DFT results

According to DFT-r2SCAN, ZnHf2N in Cmcm, No. 63 has a middle principal plasma frequency normalised by the highest of 0.60, a flat-surface solar absorptance of 45 %, a T_vis (daylight, 10 nm thick film) of 22 %, a negative of the ratio of the real to the imaginary part of the permittivity at 633 nm of 0.00, a power reflection coefficient at 633 nm of 53 % and an absolute reflectance anisotropy between polarizations at 633 nm of 3 points. According to DFT-r2SCAN, Cd15Sr2Na2 in R-3m, No. 166 has a middle principal plasma frequency normalised by the highest of 0.83, a flat-surface solar absorptance of 24 %, a T_vis (daylight, 200 nm thick film) of 0.00 %, a negative of the ratio of the real to the imaginary part of the permittivity at 555 nm of 1.26, a power reflection coefficient at 555 nm of 76 % and an absolute reflectance anisotropy between polarizations at 555 nm of 9 points. According to DFT-r2SCAN, 1T-SiTe2 has a middle principal plasma frequency normalised by the highest of 1, a flat-surface solar absorptance of 59 %, a T_vis (daylight, 10 nm thick film) of 41 %, a negative of the ratio of the real to the imaginary part of the permittivity at 633 nm of 0.00, a power reflection coefficient at 633 nm of 43 % and an absolute reflectance anisotropy between polarizations at 633 nm of 11 points. According to DFT-r2SCAN, Sc2Te in Pnma has a middle principal plasma frequency normalised by the highest of 0.53, a flat-surface solar absorptance of 54 %, a T_vis (daylight, 10 nm thick film) of 40 %, a negative of the ratio of the real to the imaginary part of the permittivity at 633 nm of 0.00, a power reflection coefficient at 633 nm of 44 % and an absolute reflectance anisotropy between polarizations at 633 nm of 6 points.